We ran r2SCAN on MnVFeSi [F-43m, cubic] ((1+1) SL) (remark: not the ground state; doubtful) and found that its magnetic moment is 1.1 μB per atom.

When YNi2Ge2 [P4/nmm, tetragonal] is calculated with r²SCAN+rVV10, the atomic volume is 16 Å^3/atom.

When Li2MnBr2Cl2 [Cmmm, orthorhombic] ((1+1) SL) is calculated with HSE06, the largest single-site spin moment (m_max) is 4.597 Bohr magnetons.

When Ti3Ge [Cmcm, orthorhombic] is calculated with r2SCAN, the heat of formation is -0.5 eV/atom.

We ran LDA on Zr3Sn [P63/mmc, hexagonal] (remark: doubtful: it includes the strain energy of another functional's geometry) and found that its heat of formation is -0.4 eV/atom.

We ran SevenNet-0 (machine-learned potential) on ZnSiO3 [R3c, rhombohedral] and found that its incompressibility is 215 GPa. When ZnSiO3 (ilmenite) is measured, the bulk modulus is 216 GPa (K' assumed 4, static compression XRD).

When WAs [Pnma] is calculated with HSE06, the N(E) within ~0.4 eV of E_F is 0.344 states/eV per atom.

When InAlNSb [P-4m2, tetragonal] is calculated with r2SCAN, the N(E) within ~0.4 eV of E_F is 0.246 states/eV per atom.

When HfNbPt2Si2 [Pmn21] is calculated with r2SCAN, the atomic volume is 16 Å^3/atom.

We ran r2SCAN on Ca2Pd2Al2SiGe [Pm, monoclinic] ((1+1) SL) and found that its N(E) within ~0.4 eV of E_F is 0.422 states/eV per atom.

We ran HSE06+D3 on HfTiS4 [P-3m1, trigonal] ((4+4) SL) and found that its theoretical bandgap is 1.1 eV.

We ran r2SCAN on In4HgSeS2 [P2/m, monoclinic] and found that its N(E) within ~0.4 eV of E_F is 0.337 states/eV per atom.

When Mn2Fe4SiGe [P4/mmm, tetragonal] ((2+2) SL) is calculated with PBEsol, the heat of formation is -0.2 eV/atom.

We ran r2SCAN on Au4TiCu [Amm2, orthorhombic] ((1+1) SL) (remark: doubtful: it includes the strain energy of another functional's geometry) and found that its heat of formation is -0.2 eV/atom.

We ran HSE12s on Pd2AgHg [P4/mmm] and found that its atomic volume is 17 Å^3/atom.

When ZnCdC2N4 [R-3m] (2 + 2 superlattice) is calculated with BEEF-vdW, the lowest photon energy hν with α ≥ 10 μm⁻¹ is 3.753 eV, the reflectivity at 589 nm is 15.80 %, the refractive index n (λ = 589 nm) is 2.320, the optical extinction coefficient at a wavelength of 589 nm is 0.000, the refractive index n (λ = 193 nm) is 2.052 and the optical extinction coefficient at a wavelength of 193 nm is 1.051.

We ran OFR2 on Pt3PdCoNiSi6 [Pm, monoclinic] and found that its N(E) within ~0.4 eV of E_F is 0.166 states/eV per atom.

When a 2D sheet of NbS2H (bilayer, 180° twist, S on top of Nb) is calculated with r²SCAN+D3(BJ), the bilayer E_bind per unit area is 0.399 J/m2.

We ran r2SCAN on TaCo2 [Cmmm, orthorhombic] and found that its N(E) within ~0.4 eV of E_F is 0.589 states/eV per atom.

When a sheet of Pb2Bi2S5 is calculated with r²SCAN+rVV10, the lattice parameter along the a axis is 4.083 Å, the average distance from each atom to its closest neighbor is 2.850 Å and the vertical height h between the lowest and highest atoms is 13.55 Å.

We ran PET-OMAD-S (machine-learned potential) on Nb4PdIn [Cmmm] and found that its atomic volume is 17 Å^3/atom.

We ran MS-B86bl on TiRh4ZnCdAl [P4/mmm, tetragonal] ((1+1) SL) and found that its N(E) within ~0.4 eV of E_F is 0.257 states/eV per atom.

We ran r2SCAN on CdHgS2 [P4/nmm, tetragonal] ((2+2) SL) and found that its crystallographic density D_x is 7.524 g cm⁻³, its average distance from each atom to its closest neighbor is 2.728 Å, its lattice parameter along the a axis is 3.858 Å, its lattice constant c is 11.19 Å, its average distance from Cd to its 6 nearest neighbors is 2.736 Å and its average distance from Hg to its 6 nearest neighbors is 2.765 Å.

We ran PET-MAD-S 1.6 (machine-learned potential) on VRu2Zn [P4/mmm] and found that its atomic volume is 13 Å^3/atom.